{"compound": "cubic MgO (magnesia)", "space_group": "Fm-3m, #225", "system": "(B_Mg + Sc_Mg) complex, charge -1, spin 1/2, about Cs symmetry, nucleus: Mg with 6 O at 2.05 to 2.12 Å, 3.31 Å from the atom with the most spin", "method": "HSE06 hybrid DFT", "quadrupole coupling eQVzz/h of ²⁵Mg [MHz]": -0.81, "net spin on the atom (in its Voronoi cell) [electrons]": 0.006, "net s spin on the atom (in its PAW sphere) [electrons]": 0.002, "net p spin on the atom (in its PAW sphere) [electrons]": 0.001, "net d spin on the atom (in its PAW sphere) [electrons]": 0.001}
{"compound": "α-cristobalite SiO2(101) surface with 4.9 single silanol groups per nm²", "system": "band of the O-H stretch of hydrogen-bonded OH bonded to Si (the lower in wavenumber of 2 such; one mode per cell) at the reacting site after the step O-HfCl3* + glycol → O-HfCl2(OCH2CH2OH)* + HCl (earlier: HfCl4 binds at O-H and loses Cl as HCl), cell area 1.6 nm²", "method": "r2SCAN+rVV10", "remark": "the product may have lower forms", "mean length of the stretching bonds [Å]": 0.988, "Cartesian force constant between the bond's two atoms (along the bond) [eV/Å²]": 37.0, "hydrogen-bond length from H to O [Å]": 1.66}
{"compound": "hydroxylated anatase TiO2(001), with 4.7 terminal OH per nm²", "system": "reaction (O)2Ti(NMe2)2* + H2O → (O)2Ti(NMe2)(OH)* + HNMe2 (co-reactant's ligand exchange; following O-H* + Ti(NMe2)4 → O-Ti(NMe2)3* + HNMe2 and then O-H* + O-Ti(NMe2)3* → (O)2Ti(NMe2)2* + HNMe2; the grafted Ti is bonded to two O of the surface), 1.28 nm² cell", "method": "HSE06-D3(BJ)//r2SCAN+rVV10", "remark": "not checked against measurements; the starting fragment isn't quite the equation's", "reaction energy (from the separated reactants to the separated products) [eV]": -0.19, "reaction energy (from the separated reactants to the adsorbed products, before desorption) [eV]": -1.12, "desorption energy of the gaseous product [eV]": 0.93}
{"compound": "tetragonal MoSi2 (molybdenum disilicide)", "space_group": "I4/mmm, #139", "system": "(001) cleavage with F replacing Si atoms at the fracture plane, C11b structure, 2.44 F per nm² or 1 per 4 primitive cells of the plane, charge-neutral cell, cleaved between atomic planes 1.33 Å apart, Si-terminated on both sides", "method": "r2SCAN meta-GGA", "rigid separation energy (at a rigid opening of 2.2 Å) [J/m²]": 3.842, "rigid separation energy (rigidly separated, far apart) [J/m²]": 4.153}